Simulation summary

When a Si dangling bond (back-bonded to one Ge, one O and one Si) with added F near the interface between HfO<sub>2</sub>/SiO<sub>2</sub> and Si<sub>0.5</sub>Ge<sub>0.5</sub>(001) strained to the Si lattice (0.4 Å into the Si0.5Ge0.5 from interface 4, the lower (001) face of Si0.5Ge0.5 against SiO2) is calculated with HSE06 (remark: one site in one model; shallow levels aren't counted; a lower structure may be missing), the stable charge across the gap of Si0.5Ge0.5 is 0.00 e.